Relaxed structures from a DFT study of Ta on Si's site at the C core of the basal 90° Shockley partial in SiC (P63mc)

They can include metastable forms and reference structures, such as a clean host or a free molecule. Learned potentials proposed many of the starting structures, and made any amorphous part.

The defect in the dipole's cell (C448Si447Ta, net moment 1 μB), relaxed in r2SCAN:
896
Lattice="19.5527 -20.1928 -1.5565 17.7566 20.1928 1.5522 0 0 12.3107" pbc="T T T"
Si 8.95 -2.373 -0.158
C 8.888 -5.501 -0.065
C 17.578 -17.965 -0.014
Si 19.369 -17.342 -0.01
C 19.455 -15.449 -0.011
Si 15.939 -14.795 -0.011
Si 21.243 -14.824 -0.011
C 15.97 -12.905 -0.011
C 21.284 -12.921 -0.013
Si 14.206 -12.275 -0.012
Si 19.513 -12.289 -0.012
Si 24.853 -12.309 -0.019
C 14.205 -10.401 -0.012
C 19.523 -10.397 -0.011
C 24.866 -10.398 -0.013
Si 12.429 -9.787 -0.017
Si 17.745 -9.767 -0.011
Si 23.085 -9.756 -0.011
Si 28.433 -9.76 -0.015
C 12.413 -7.909 -0.023
C 17.724 -7.875 -0.009
C 23.078 -7.845 -0.009
C 28.443 -7.831 -0.008
Si 8.883 -7.351 -0.037
Si 14.18 -7.294 -0.005
Si 19.493 -7.242 -0.008
Si 24.86 -7.198 -0.008
Si 30.235 -7.205 -0.016
C 14.147 -5.426 0.007
C 19.441 -5.352 -0.006
C 24.832 -5.286 -0.003
C 30.26 -5.288 -0.021
Si 10.639 -4.884 0.007
Si 5.407 -4.812 -0.024
Si 15.887 -4.752 0.001
Si 21.206 -4.707 -0.008
Si 32.08 -4.689 -0.012
Si 26.62 -4.618 0.032
C 5.487 -2.926 -0.023
C 15.806 -2.859 0.021
C 21.092 -2.811 -0.01
C 32.162 -2.783 -0.017
Si 14.026 -2.254 0.023
Si 3.785 -2.238 0.008
Si 19.273 -2.199 -0.003
Si 24.644 -2.115 0.013
Si 30.374 -2.107 -0.029
C 13.774 -0.368 0.026
C 19.058 -0.313 -0.001
C 36.008 -0.304 -0.006
C 10.615 -3.065 0.139
C 26.565 -2.683 0.092
C 4.047 -0.346 0.071
Si 5.924 0.243 0.122
Si 11.977 0.248 0.08
Si 27.17 0.538 0.371
Si 9.384 0.219 1.224
C 8.05 -3.029 1.374
Si 25.079 0.535 1.404
C 8.966 2.107 1.424
C 20.229 -17.98 1.532
Si 22.038 -17.362 1.536
C 22.119 -15.465 1.529
C 16.806 -15.433 1.527
Si 23.919 -14.85 1.522
Si 18.585 -14.809 1.527
C 13.326 -12.883 1.528
C 18.624 -12.913 1.527
C 23.954 -12.938 1.522
Si 16.858 -12.283 1.527
Si 22.179 -12.295 1.526
C 11.55 -10.409 1.524
C 16.863 -10.401 1.527
C 22.193 -10.395 1.527
C 27.54 -10.407 1.524
Si 9.774 -9.806 1.522
Si 15.088 -9.781 1.529
Si 20.411 -9.763 1.528
Si 25.761 -9.754 1.526
C 9.767 -7.941 1.509
C 15.07 -7.901 1.53
C 20.395 -7.863 1.53
C 25.763 -7.831 1.53
Si 11.534 -7.327 1.528
Si 16.83 -7.26 1.531
Si 22.17 -7.226 1.53
Si 27.55 -7.187 1.535
C 6.253 -5.457 1.514
C 11.517 -5.469 1.536
C 16.782 -5.375 1.537
C 22.123 -5.331 1.532
C 27.558 -5.267 1.547
Si 8.025 -4.877 1.458
Si 13.249 -4.789 1.534
Si 18.535 -4.727 1.535
Si 23.895 -4.676 1.534
Si 29.385 -4.655 1.533
C 2.883 -2.871 1.538
C 18.428 -2.834 1.541
C 23.779 -2.781 1.536
C 29.455 -2.758 1.533
Si 6.357 -2.356 1.53
Si 21.943 -2.175 1.534
Si 33.115 -2.173 1.526
C 21.695 -0.293 1.531
C 33.358 -0.28 1.5
Si 19.895 0.328 1.541
Si 35.159 0.336 1.523
Si 29.925 0.395 1.524
C 19.726 2.221 1.543
Si 5.18 2.797 1.545
Si 10.754 2.768 1.524
Si 16.155 2.822 1.547
Si 21.47 2.865 1.54
Si 31.857 2.894 1.543
C 5.248 4.698 1.536
C 10.687 4.668 1.535
C 16.069 4.713 1.543
C 21.396 4.75 1.545
C 31.921 4.78 1.543
Si 7.056 5.31 1.51
Si 12.47 5.32 1.541
Si 17.839 5.355 1.543
Si 28.426 5.459 1.548
C 7.078 7.231 1.528
C 12.444 7.23 1.542
C 17.798 7.251 1.543
C 23.118 7.283 1.547
C 28.426 7.324 1.542
Si 10.655 7.856 1.539
Si 16.013 7.871 1.543
Si 21.342 7.887 1.544
Si 26.651 7.918 1.547
C 10.658 9.774 1.542
C 16.007 9.765 1.544
C 21.328 9.766 1.541
C 26.645 9.78 1.536
Si 14.229 10.403 1.544
Si 19.557 10.396 1.543
Si 24.867 10.384 1.538
C 14.251 12.309 1.547
C 19.571 12.287 1.543
C 24.866 12.252 1.533
Si 16.039 12.93 1.546
Si 21.346 12.899 1.54
C 16.094 14.824 1.548
C 21.388 14.781 1.541
Si 17.889 15.449 1.548
C 13.178 -2.894 1.553
Si 11.405 -2.288 1.582
Si 16.63 -2.216 1.553
Si 27.662 -2.092 1.608
C 11.146 -0.402 1.605
C 1.34 -0.317 1.55
C 16.393 -0.331 1.561
Si 3.147 0.303 1.567
Si 14.568 0.286 1.584
C 3.351 2.194 1.551
C 14.383 2.18 1.553
C 30.083 2.289 1.558
C 24.911 2.387 1.552
Si 26.662 2.992 1.602
C 26.665 4.848 1.573
Si 23.147 5.404 1.551
C 18.001 17.346 1.553
Si 16.253 17.994 1.551
C 28.155 -0.239 1.738
C 6.736 -0.522 1.76
C 8.266 -0.527 2.483
Si 8.802 -2.356 2.909
Si 8.884 -7.339 3.043
C 8.88 -5.477 3.017
Si 24.686 -2.119 3.045
C 24.412 -0.237 3.001
C 30.819 -0.249 3.015
Si 22.556 0.36 3.05
Si 7.94 2.726 2.977
C 7.953 4.647 3.03
C 17.573 -17.964 3.065
Si 19.365 -17.341 3.069
C 19.452 -15.448 3.067
Si 15.95 -14.783 3.067
Si 21.241 -14.822 3.066
C 15.978 -12.899 3.067
C 21.283 -12.921 3.065
Si 14.209 -12.28 3.068
Si 19.512 -12.289 3.066
Si 24.855 -12.311 3.059
C 14.209 -10.408 3.067
C 19.523 -10.397 3.067
C 24.868 -10.399 3.064
Si 12.435 -9.798 3.063
Si 17.745 -9.769 3.067
Si 23.086 -9.756 3.066
Si 28.433 -9.759 3.065
C 12.423 -7.931 3.058
C 17.725 -7.877 3.069
C 23.079 -7.846 3.068
C 28.442 -7.83 3.075
Si 14.179 -7.286 3.064
Si 19.494 -7.243 3.07
Si 24.861 -7.199 3.069
Si 30.235 -7.205 3.076
C 14.14 -5.409 3.067
C 19.442 -5.354 3.073
C 24.835 -5.289 3.07
C 30.262 -5.288 3.084
Si 5.403 -4.818 3.062
Si 10.621 -4.827 3.052
Si 15.882 -4.748 3.074
Si 21.205 -4.708 3.072
Si 32.087 -4.697 3.074
Si 26.624 -4.62 3.076
C 5.482 -2.941 3.072
C 10.572 -2.931 3.082
C 15.782 -2.854 3.084
C 21.088 -2.816 3.073
C 32.181 -2.802 3.078
C 26.574 -2.688 3.079
Si 3.774 -2.247 3.079
Si 13.992 -2.246 3.094
Si 19.274 -2.199 3.078
Si 30.412 -2.111 3.07
C 13.701 -0.363 3.143
C 3.966 -0.349 3.11
C 19.049 -0.315 3.074
C 35.997 -0.302 3.074
Si 5.759 0.243 3.147
Si 0.499 0.321 3.092
Si 17.249 0.313 3.087
Si 32.562 0.361 3.052
C 6.066 2.133 3.069
C 11.664 2.13 3.094
C 17.072 2.206 3.084
C 22.355 2.247 3.082
C 32.71 2.255 3.076
C 27.526 2.378 3.148
Si 13.455 2.787 3.093
Si 18.827 2.844 3.08
Si 24.071 2.93 3.101
Si 34.484 2.871 3.076
Si 29.276 2.999 3.093
C 13.378 4.685 3.082
C 18.742 4.731 3.081
C 24.031 4.802 3.101
C 29.3 4.851 3.082
Si 9.758 5.284 3.068
Si 15.158 5.337 3.083
Si 20.501 5.374 3.082
Si 25.783 5.446 3.106
Si 31.07 5.436 3.081
C 9.758 7.212 3.077
C 15.123 7.24 3.082
C 20.463 7.263 3.082
C 25.77 7.313 3.089
Si 7.978 7.865 3.071
Si 13.333 7.862 3.083
Si 18.683 7.878 3.081
Si 23.994 7.904 3.085
Si 29.311 7.919 3.081
C 13.332 9.768 3.083
C 18.672 9.765 3.081
C 23.984 9.771 3.078
Si 11.553 10.42 3.082
Si 16.898 10.399 3.082
Si 22.211 10.39 3.08
C 11.568 12.344 3.085
C 16.918 12.298 3.084
C 22.216 12.27 3.079
Si 18.698 12.918 3.083
Si 23.989 12.868 3.072
Si 13.366 12.951 3.084
C 18.751 14.808 3.085
C 13.41 14.852 3.085
Si 20.536 15.427 3.082
Si 15.22 15.467 3.086
C 15.325 17.366 3.087
Si 18.906 17.979 3.092
Si 11.821 0.234 3.195
Si 27.875 0.565 3.443
Si 8.331 0.216 4.299
C 8.043 -3.007 4.489
Si 29.969 0.54 4.472
C 8.793 2.084 4.507
C 20.228 -17.978 4.607
Si 22.035 -17.358 4.61
C 22.118 -15.464 4.604
C 16.804 -15.435 4.606
Si 18.584 -14.81 4.607
Si 23.918 -14.848 4.598
C 13.323 -12.891 4.606
C 18.624 -12.914 4.606
C 23.954 -12.937 4.598
Si 16.858 -12.283 4.607
Si 22.179 -12.295 4.603
C 11.551 -10.413 4.601
C 16.862 -10.4 4.607
C 22.193 -10.395 4.605
C 27.539 -10.409 4.601
Si 9.774 -9.809 4.597
Si 15.087 -9.777 4.604
Si 20.412 -9.762 4.606
Si 25.761 -9.753 4.604
C 9.768 -7.945 4.581
C 15.067 -7.894 4.604
C 20.397 -7.862 4.608
C 25.762 -7.83 4.608
Si 11.533 -7.326 4.586
Si 16.829 -7.258 4.607
Si 22.173 -7.223 4.608
Si 27.545 -7.178 4.614
C 6.253 -5.462 4.594
C 11.513 -5.463 4.577
C 16.779 -5.373 4.611
C 22.131 -5.326 4.609
C 27.536 -5.243 4.626
Si 8.016 -4.867 4.551
Si 13.253 -4.799 4.604
Si 18.533 -4.727 4.611
Si 23.907 -4.669 4.608
Si 29.339 -4.604 4.609
C 2.877 -2.866 4.616
C 13.187 -2.917 4.617
C 18.42 -2.834 4.615
C 23.815 -2.766 4.6
C 29.337 -2.63 4.605
Si 11.419 -2.356 4.62
Si 6.363 -2.298 4.605
Si 16.621 -2.217 4.62
Si 21.957 -2.172 4.604
Si 33.126 -2.174 4.608
C 1.353 -0.317 4.639
C 16.409 -0.33 4.625
C 21.696 -0.293 4.58
C 33.358 -0.282 4.606
Si 14.599 0.289 4.643
Si 19.895 0.329 4.602
Si 35.156 0.337 4.616
Si 25.119 0.387 4.6
C 3.364 2.19 4.634
C 14.4 2.183 4.626
C 19.722 2.221 4.617
C 24.958 2.285 4.633
C 30.14 2.391 4.621
Si 10.683 2.691 4.604
Si 5.199 2.784 4.628
Si 16.164 2.826 4.623
Si 21.463 2.866 4.618
Si 31.891 2.936 4.617
C 10.654 4.624 4.613
C 5.255 4.689 4.616
C 16.073 4.716 4.621
C 21.394 4.751 4.621
C 26.663 4.834 4.649
C 31.941 4.808 4.618
Si 7.062 5.297 4.59
Si 12.453 5.298 4.618
Si 17.841 5.357 4.621
Si 23.141 5.417 4.627
Si 28.426 5.448 4.63
C 7.08 7.224 4.606
C 12.436 7.218 4.619
C 17.8 7.252 4.621
C 23.115 7.291 4.623
C 28.426 7.316 4.622
Si 10.652 7.857 4.616
Si 16.014 7.871 4.62
Si 21.339 7.89 4.621
Si 26.652 7.915 4.625
C 10.658 9.774 4.62
C 16.007 9.766 4.621
C 21.327 9.767 4.619
C 26.644 9.775 4.614
Si 14.23 10.405 4.621
Si 19.556 10.396 4.62
Si 24.869 10.385 4.616
C 14.25 12.312 4.623
C 19.569 12.286 4.621
C 24.868 12.256 4.61
Si 16.039 12.93 4.623
Si 21.344 12.897 4.618
C 16.093 14.825 4.624
C 21.384 14.778 4.619
Si 17.888 15.451 4.624
C 17.998 17.349 4.629
Si 16.248 17.995 4.628
Si 27.381 -2.064 4.674
C 6.585 -0.402 4.69
Si 3.172 0.299 4.665
Si 26.669 2.973 4.676
C 11.025 -0.526 4.839
C 26.894 -0.232 4.799
C 9.48 -0.554 5.511
Si 8.965 -2.388 5.955
C 17.578 -17.965 6.141
Si 19.369 -17.342 6.146
C 19.455 -15.449 6.145
Si 15.939 -14.796 6.144
Si 21.243 -14.824 6.144
C 15.971 -12.907 6.144
C 21.285 -12.921 6.143
Si 14.207 -12.278 6.143
Si 19.514 -12.289 6.144
Si 24.854 -12.309 6.137
C 14.207 -10.406 6.141
C 19.523 -10.397 6.144
C 24.867 -10.398 6.142
Si 12.432 -9.795 6.139
Si 17.746 -9.768 6.144
Si 23.086 -9.756 6.144
Si 28.434 -9.76 6.141
C 12.417 -7.923 6.131
C 17.726 -7.876 6.144
C 23.078 -7.845 6.147
C 28.443 -7.831 6.147
Si 8.883 -7.354 6.116
Si 14.176 -7.286 6.141
Si 19.495 -7.242 6.146
Si 24.86 -7.198 6.148
Si 30.235 -7.205 6.139
C 8.888 -5.504 6.086
C 14.136 -5.408 6.145
C 19.443 -5.353 6.148
C 30.26 -5.288 6.135
Si 10.645 -4.89 6.123
Si 5.399 -4.813 6.128
Si 15.881 -4.75 6.149
Si 21.207 -4.707 6.147
Si 32.081 -4.689 6.144
C 10.646 -3.061 6.106
C 5.465 -2.927 6.123
C 21.094 -2.811 6.144
C 32.162 -2.783 6.139
Si 19.277 -2.197 6.149
Si 30.374 -2.107 6.127
C 24.235 -0.261 6.104
C 36.007 -0.304 6.149
C 30.641 -0.216 6.079
Si 22.491 0.351 6.13
Si 32.495 0.371 6.124
C 11.691 2.128 6.144
Si 7.95 2.724 6.094
C 7.957 4.647 6.128
Si 9.758 5.285 6.148
Si 7.978 7.864 6.148
C 24.832 -5.286 6.153
Si 26.621 -4.618 6.187
C 15.782 -2.858 6.156
C 26.566 -2.683 6.247
Si 13.998 -2.253 6.159
Si 3.772 -2.237 6.159
Si 24.645 -2.115 6.168
C 13.787 -0.364 6.185
C 4.043 -0.344 6.224
C 19.061 -0.312 6.153
Si 11.993 0.239 6.227
Si 0.494 0.323 6.166
Si 17.247 0.312 6.166
C 6.095 2.142 6.184
C 17.07 2.205 6.164
C 22.346 2.246 6.152
C 32.698 2.256 6.155
C 27.514 2.354 6.227
Si 13.467 2.798 6.155
Si 18.827 2.841 6.16
Si 24.066 2.934 6.155
Si 29.268 2.947 6.175
Si 34.48 2.867 6.158
C 13.383 4.691 6.157
C 18.742 4.729 6.16
C 24.028 4.803 6.159
C 29.293 4.82 6.168
Si 15.161 5.34 6.158
Si 20.501 5.373 6.161
Si 25.782 5.443 6.18
Si 31.063 5.424 6.159
C 9.759 7.212 6.154
C 15.124 7.241 6.159
C 20.463 7.262 6.16
C 25.769 7.31 6.166
Si 13.334 7.86 6.157
Si 18.683 7.878 6.16
Si 23.994 7.903 6.162
Si 29.311 7.918 6.159
C 13.334 9.766 6.159
C 18.671 9.765 6.159
C 23.983 9.77 6.155
Si 11.555 10.415 6.16
Si 16.898 10.399 6.16
Si 22.21 10.39 6.157
C 11.574 12.333 6.163
C 16.917 12.297 6.161
C 22.216 12.269 6.156
Si 13.368 12.949 6.164
Si 18.697 12.918 6.16
Si 23.989 12.865 6.15
C 13.416 14.848 6.167
C 18.748 14.808 6.162
Si 20.532 15.43 6.16
Si 15.223 15.466 6.165
C 15.332 17.364 6.168
Si 18.903 17.98 6.172
Si 5.92 0.246 6.277
Si 27.17 0.538 6.527
Si 9.401 0.205 7.357
C 8.021 -3.03 7.478
Si 8.015 -4.878 7.599
Si 11.396 -2.304 7.608
Si 25.079 0.535 7.56
C 8.967 2.096 7.571
C 20.23 -17.98 7.688
Si 22.038 -17.362 7.692
C 22.119 -15.466 7.685
C 16.806 -15.433 7.682
Si 23.919 -14.851 7.678
Si 18.585 -14.809 7.682
C 13.326 -12.883 7.683
C 18.624 -12.913 7.682
C 23.954 -12.939 7.678
Si 16.858 -12.283 7.682
Si 22.179 -12.296 7.681
C 11.551 -10.41 7.681
C 16.863 -10.401 7.682
C 22.193 -10.395 7.683
C 27.541 -10.408 7.679
Si 9.773 -9.809 7.676
Si 15.088 -9.781 7.68
Si 20.411 -9.763 7.684
Si 25.761 -9.754 7.681
C 9.765 -7.945 7.662
C 15.069 -7.901 7.676
C 20.395 -7.863 7.685
C 25.763 -7.832 7.686
Si 11.533 -7.334 7.671
Si 16.83 -7.26 7.682
Si 22.17 -7.226 7.686
Si 27.55 -7.187 7.691
C 6.247 -5.459 7.665
C 11.515 -5.478 7.666
C 16.782 -5.375 7.684
C 22.123 -5.331 7.688
C 27.558 -5.267 7.703
Si 13.246 -4.793 7.683
Si 18.535 -4.727 7.686
Si 23.895 -4.676 7.69
Si 29.385 -4.655 7.688
C 2.881 -2.872 7.695
C 13.171 -2.898 7.698
C 18.427 -2.834 7.686
C 23.779 -2.781 7.692
C 29.455 -2.758 7.689
Si 6.34 -2.354 7.662
Si 16.629 -2.216 7.69
Si 21.943 -2.175 7.689
Si 33.115 -2.173 7.682
C 11.153 -0.417 7.742
C 1.337 -0.317 7.705
C 16.399 -0.331 7.712
C 21.695 -0.293 7.687
C 33.358 -0.281 7.656
Si 3.143 0.303 7.721
Si 14.578 0.287 7.739
Si 19.896 0.328 7.697
Si 35.159 0.336 7.679
Si 29.925 0.395 7.68
C 3.35 2.195 7.706
C 14.384 2.179 7.707
C 19.726 2.221 7.698
C 30.082 2.289 7.713
C 24.911 2.387 7.707
Si 5.179 2.798 7.7
Si 10.754 2.757 7.675
Si 16.155 2.822 7.702
Si 21.469 2.865 7.696
Si 31.857 2.894 7.699
C 5.247 4.699 7.692
C 10.687 4.661 7.689
C 16.068 4.713 7.699
C 21.396 4.75 7.7
C 26.665 4.847 7.729
C 31.921 4.779 7.698
Si 7.056 5.309 7.666
Si 12.469 5.316 7.697
Si 17.839 5.355 7.699
Si 23.147 5.404 7.706
Si 28.426 5.458 7.703
C 7.078 7.231 7.683
C 12.444 7.227 7.697
C 17.798 7.251 7.698
C 23.119 7.283 7.701
C 28.426 7.323 7.697
Si 10.655 7.855 7.695
Si 16.013 7.87 7.699
Si 21.341 7.887 7.699
Si 26.651 7.915 7.702
C 10.658 9.773 7.698
C 16.007 9.765 7.699
C 21.328 9.765 7.696
C 26.644 9.776 7.691
Si 14.229 10.402 7.699
Si 19.557 10.395 7.698
Si 24.867 10.383 7.693
C 14.251 12.309 7.702
C 19.569 12.286 7.698
C 24.865 12.25 7.688
Si 16.039 12.929 7.701
Si 21.344 12.898 7.695
C 16.093 14.824 7.704
C 21.382 14.779 7.695
Si 17.888 15.449 7.703
C 17.999 17.346 7.709
Si 16.252 17.994 7.707
Si 27.662 -2.092 7.763
Si 26.662 2.992 7.757
C 6.726 -0.52 7.906
C 28.156 -0.239 7.893
C 8.26 -0.528 8.619
C 10.473 -3.001 9.001
Si 8.756 -2.361 9.009
Si 7.941 2.721 9.129
C 17.573 -17.964 9.221
Si 19.365 -17.341 9.224
C 19.452 -15.448 9.222
Si 15.949 -14.782 9.222
Si 21.241 -14.823 9.222
C 15.977 -12.897 9.222
C 21.283 -12.921 9.22
Si 14.209 -12.277 9.223
Si 19.512 -12.289 9.222
Si 24.856 -12.311 9.214
C 14.207 -10.404 9.221
C 19.522 -10.397 9.223
C 24.868 -10.399 9.22
Si 12.432 -9.792 9.22
Si 17.744 -9.769 9.222
Si 23.086 -9.757 9.222
Si 28.433 -9.759 9.221
C 12.419 -7.92 9.214
C 17.723 -7.876 9.223
C 23.079 -7.846 9.224
C 28.442 -7.83 9.23
Si 8.876 -7.346 9.194
Si 14.182 -7.295 9.212
Si 19.492 -7.243 9.224
Si 24.86 -7.199 9.224
Si 30.235 -7.205 9.231
C 8.864 -5.49 9.165
C 14.149 -5.426 9.207
C 19.44 -5.353 9.227
C 24.834 -5.289 9.225
C 30.262 -5.289 9.24
Si 10.598 -4.851 9.158
Si 5.405 -4.819 9.216
Si 15.887 -4.751 9.221
Si 21.204 -4.709 9.226
Si 32.087 -4.697 9.23
Si 26.623 -4.62 9.232
C 5.49 -2.941 9.223
C 15.801 -2.857 9.22
C 21.086 -2.816 9.227
C 32.181 -2.802 9.234
C 26.573 -2.688 9.234
Si 3.777 -2.248 9.234
Si 14.015 -2.248 9.237
Si 19.27 -2.2 9.23
Si 24.685 -2.119 9.2
Si 30.412 -2.111 9.225
C 19.048 -0.316 9.229
C 35.997 -0.302 9.23
C 24.411 -0.237 9.157
C 30.819 -0.249 9.17
Si 0.499 0.321 9.248
Si 17.248 0.31 9.243
Si 22.555 0.36 9.205
Si 32.562 0.361 9.207
C 6.065 2.132 9.222
C 11.664 2.117 9.242
C 17.071 2.203 9.239
C 22.355 2.247 9.237
C 32.71 2.255 9.232
Si 13.453 2.781 9.247
Si 18.825 2.843 9.235
Si 34.484 2.87 9.232
Si 29.276 2.999 9.248
C 7.954 4.643 9.183
C 13.377 4.681 9.238
C 18.741 4.73 9.237
C 29.3 4.851 9.238
Si 9.759 5.279 9.223
Si 15.157 5.335 9.239
Si 20.501 5.374 9.238
Si 31.07 5.436 9.237
C 9.758 7.209 9.232
C 15.122 7.239 9.238
C 20.463 7.262 9.237
C 25.77 7.312 9.246
Si 7.979 7.864 9.226
Si 13.333 7.861 9.238
Si 18.683 7.878 9.237
Si 23.993 7.903 9.24
Si 29.311 7.919 9.237
C 13.332 9.768 9.239
C 18.672 9.765 9.237
C 23.983 9.769 9.233
Si 11.553 10.42 9.237
Si 16.898 10.399 9.238
Si 22.21 10.389 9.235
C 11.568 12.344 9.241
C 16.917 12.297 9.239
C 22.214 12.269 9.233
Si 18.698 12.918 9.238
Si 23.986 12.866 9.225
Si 13.366 12.951 9.239
C 18.75 14.807 9.241
C 13.411 14.851 9.24
Si 20.534 15.427 9.237
Si 15.22 15.467 9.242
C 15.325 17.366 9.243
Si 18.905 17.979 9.249
C 13.71 -0.366 9.297
C 3.96 -0.35 9.262
Si 5.75 0.242 9.296
C 27.526 2.378 9.304
Si 24.071 2.93 9.257
C 24.031 4.802 9.256
Si 25.783 5.445 9.262
Si 11.82 0.204 9.352
Si 27.875 0.565 9.599
Si 8.31 0.219 10.457
C 8.068 -3 10.645
Si 29.969 0.541 10.628
C 9.769 -7.936 10.736
Si 11.529 -7.303 10.741
C 6.258 -5.459 10.749
C 11.512 -5.407 10.731
Si 8.024 -4.865 10.705
Ta 11.399 -2.413 10.695
C 21.695 -0.293 10.736
C 8.792 2.082 10.661
Si 7.063 5.295 10.745
C 20.229 -17.978 10.762
Si 22.036 -17.359 10.766
C 22.119 -15.464 10.759
C 16.804 -15.434 10.761
Si 18.584 -14.81 10.762
Si 23.919 -14.849 10.753
C 13.323 -12.889 10.762
C 18.624 -12.914 10.761
C 23.954 -12.938 10.753
Si 16.858 -12.282 10.762
Si 22.179 -12.295 10.758
C 11.55 -10.409 10.757
C 16.862 -10.399 10.762
C 22.192 -10.395 10.76
C 27.539 -10.409 10.756
Si 9.776 -9.804 10.752
Si 15.087 -9.777 10.76
Si 20.411 -9.762 10.761
Si 25.761 -9.753 10.759
C 15.066 -7.895 10.759
C 20.396 -7.861 10.763
C 25.762 -7.83 10.764
Si 16.828 -7.258 10.762
Si 22.172 -7.223 10.763
Si 27.545 -7.178 10.769
C 16.777 -5.373 10.766
C 22.129 -5.326 10.765
C 27.535 -5.244 10.781
Si 13.303 -4.831 10.761
Si 18.532 -4.727 10.766
Si 23.906 -4.669 10.763
Si 29.339 -4.604 10.765
C 13.352 -2.993 10.783
C 2.886 -2.866 10.774
C 18.42 -2.835 10.77
C 23.813 -2.766 10.755
C 29.337 -2.63 10.761
Si 6.372 -2.298 10.759
Si 16.621 -2.221 10.775
Si 21.954 -2.173 10.759
Si 33.126 -2.174 10.764
Si 27.381 -2.064 10.829
C 6.569 -0.403 10.835
C 1.354 -0.317 10.796
C 16.407 -0.335 10.782
C 33.359 -0.282 10.762
Si 3.173 0.298 10.821
Si 14.597 0.286 10.798
Si 19.893 0.327 10.758
Si 35.157 0.337 10.772
Si 25.119 0.387 10.756
C 3.365 2.188 10.79
C 14.397 2.18 10.782
C 19.721 2.22 10.773
C 24.958 2.286 10.788
C 30.141 2.391 10.777
Si 10.685 2.679 10.757
Si 5.2 2.782 10.784
Si 16.161 2.824 10.778
Si 21.463 2.865 10.773
Si 31.891 2.937 10.773
Si 26.669 2.973 10.831
C 10.655 4.619 10.768
C 5.255 4.688 10.772
C 16.073 4.714 10.776
C 21.393 4.751 10.776
C 26.663 4.834 10.804
C 31.941 4.809 10.774
Si 12.452 5.296 10.773
Si 17.841 5.356 10.776
Si 23.14 5.417 10.782
Si 28.426 5.448 10.786
C 7.08 7.223 10.761
C 12.436 7.217 10.774
C 17.8 7.252 10.776
C 23.115 7.291 10.779
C 28.426 7.317 10.778
Si 10.653 7.855 10.771
Si 16.014 7.871 10.776
Si 21.339 7.89 10.777
Si 26.652 7.916 10.781
C 10.658 9.774 10.775
C 16.007 9.766 10.776
C 21.327 9.767 10.775
C 26.644 9.777 10.771
Si 14.23 10.405 10.776
Si 19.556 10.396 10.776
Si 24.867 10.383 10.771
C 14.25 12.312 10.778
C 19.569 12.286 10.776
C 24.863 12.252 10.764
Si 16.039 12.93 10.778
Si 21.344 12.897 10.774
C 16.093 14.825 10.78
C 21.385 14.778 10.774
Si 17.889 15.451 10.78
C 17.999 17.349 10.787
Si 16.249 17.995 10.784
C 10.937 -0.436 11.017
C 26.894 -0.232 10.955
C 9.413 -0.529 11.718
C 30.641 -0.216 12.235
C 24.235 -0.261 12.26
Si 0.495 0.323 12.322
Si 17.243 0.309 12.323
Si 22.491 0.351 12.285
Si 32.495 0.371 12.28
C 6.097 2.14 12.34
C 11.693 2.141 12.312
C 17.069 2.203 12.319
C 22.346 2.246 12.308
C 32.698 2.257 12.31
Si 7.952 2.724 12.25
Si 13.467 2.802 12.313
Si 18.826 2.84 12.315
Si 24.066 2.934 12.31
Si 29.268 2.948 12.331
Si 34.48 2.868 12.313
C 7.957 4.647 12.283
C 13.384 4.694 12.313
C 18.741 4.729 12.315
C 24.028 4.803 12.314
C 29.293 4.821 12.324
Si 9.76 5.284 12.301
Si 15.162 5.341 12.313
Si 20.501 5.372 12.316
Si 25.782 5.443 12.336
Si 31.063 5.425 12.315
C 9.759 7.212 12.309
C 15.125 7.242 12.314
C 20.463 7.262 12.316
C 25.769 7.311 12.322
Si 7.978 7.864 12.303
Si 13.335 7.86 12.312
Si 18.683 7.878 12.315
Si 23.993 7.903 12.318
Si 29.311 7.921 12.314
C 13.334 9.766 12.314
C 18.672 9.765 12.315
C 23.983 9.77 12.312
Si 11.555 10.415 12.314
Si 16.898 10.399 12.315
Si 22.211 10.39 12.313
C 11.574 12.333 12.318
C 16.917 12.298 12.317
C 22.216 12.271 12.311
Si 13.369 12.949 12.319
Si 18.698 12.918 12.316
Si 23.99 12.867 12.305
C 13.416 14.848 12.322
C 18.751 14.809 12.318
Si 20.536 15.43 12.316
Si 15.223 15.466 12.321
C 15.332 17.364 12.324
Si 18.908 17.98 12.329
C 27.515 2.355 12.382
